Simulation summary

Within DFT (r2SCAN), half-Heusler TiPtSn (No. 216) is found to have a volumetric mass density of 10.14 g cm⁻³, a ΔE vs. competing phases of -259 meV per atom and a cohesive energy of 5.48 eV/atom.